| Formula | Symmetry | System | Method | Energy relative to the unstrained cell [meV/atom] | Mean in-plane stress, positive in tension [GPa] |
|---|---|---|---|---|---|
| AgAu₂ | Immm | -4.5% biaxial strain in (001), no Poisson relaxation | PET-OMat-S (machine-learned potential) | 67.89 | -15.58 |